[r2SCAN+rVV10] one Bi atom on free-standing monolayer 1T-SnS2 with two S vacancies, one in each face and as close as they can be, at the transition state for passing through (remark: the spin state depends on the k-mesh): local magnetic moment on the Bi atom from Hirshfeld partitioning = 0.12 μ_B, total magnetic moment = 1 μ_B
[r2SCAN+rVV10] single bismuth adatom on suspended monolayer HfSe2 (1T polytype) without defects, where it lands (remark: the spin state depends on the k-mesh): local magnetic moment on the Bi atom from Hirshfeld partitioning = 1.83 μ_B, total magnetic moment = 3 μ_B
[r2SCAN+rVV10] one Bi atom on free-standing graphene with a six-atom hole (one ring) whose 6 rim atoms are replaced by O, at the transition state for passing through (remark: the spin state depends on the k-mesh; the top is a crossing of two electronic states): local magnetic moment on the Bi atom from Hirshfeld partitioning = 2.15 μ_B, total magnetic moment = 2.9 μ_B
[r2SCAN+rVV10] one Bi adatom on free-standing monolayer 1H-MoS2 with a 21.8° pentagon-heptagon tilt boundary containing S-S bonds, at the transition state for passing through (remark: the spin state depends on the k-mesh): local magnetic moment on the Bi atom from Hirshfeld partitioning = 0.06 μ_B, total magnetic moment = 3 μ_B